When a Si_Hf center in o-hafnium oxide in Pca21 (charge +1, spin 1/2, about C1 symmetry, nucleus: Hf with 7 O at 2.01 to 2.48 Å, 2.48 Å from the atom with the most spin) is calculated with PBEsol on HSE06 geometries (remark: the electron may be partly the host's own; the isotropic part lacks core polarization), the isotropic ¹⁷⁷Hf hyperfine coupling a is -3.33 MHz and the axial ¹⁷⁷Hf hyperfine coupling b (A∥ = a + 2b) is 0.26 MHz.